First-principles data

Formula  Symmetry  System  Theory  Remark  Change in relaxed ideal work of fracture per Ni atom (energy at the new surface minus that in the bulk, negative if embrittling) [eV]  Relative shift of the relaxed separation work from the pure-crystal value [%]
elemental iron  Im-3m  (110) cleavage through a layer of substitutional Ni on Fe sites, Ni areal density 4.55 nm⁻², i.e. 1 per 4 in-plane primitive cells, uncharged cell, interlayer spacing 1.97 Å at the cut  RPBE on rescaled PBEsol geometries  the same calculation in PBEsol missed its lab check  -0.38  -6.0
Co  P63/mmc  cleavage through a sheet of Ni on Co sites in the (0001) plane, 4.78 Ni per nm² or 1 per 4 primitive cells of the plane, neutral cell, cut between atomic planes 1.98 Å apart  RPBE on rescaled PBEsol geometries  the same calculation in PBEsol missed its lab check  -0.07  -1.3